Task: estimate the DFT-LDA result for GaAsO3 (R3m).
Answer: C13 41.79 GPa, C33 146.2 GPa, C44 12.01 GPa, ν_H 0.405, v_L (polycrystal) 5.131 km s⁻¹ and v_t (polycrystal) 2.054 km s⁻¹